formula  symmetry  case  method  configurational energy relative to the ordered P-6m2 structure containing 8% unlike pairs [meV per atom]
MoWN2  P-6m2  P-6m2 order with 25% unlike pairs  SevenNet-l3i5 (machine-learned potential)  14.27